## otherwise hydrogen-terminated Si(001) 2x1 surface, reaction I* + H* → HI(g) (recombinative desorption) at the two atoms of one dimer (Ge-I and Ge-H), A = 2.36 nm² per surface cell
HSE06-D3(BJ)//r²SCAN+rVV10 results
remark: r2SCAN+rVV10 missed its lab check on barriers; a lower path may exist; a spin crossing wasn't calculated
activation energy: 2.56 eV
reverse barrier relative to an intermediate state: 0.35 eV
ΔE‡_overall, largest rise from any state to a subsequent one, desorption step included: 2.62 eV

## Re(0001) with 1.0×10¹⁴ cm⁻² F adsorbed on the terrace, etch step *ReO3 + *F → ReO3F(g) (the Re is an adatom, and takes F from the terrace), surface area of 1.05 nm² per cell
RPBE//r²SCAN+rVV10 results
remark: not checked against measurements
activation energy: 0.69 eV
max_(i<j) (Ej − Ei) along the reaction path, including desorption: 0.75 eV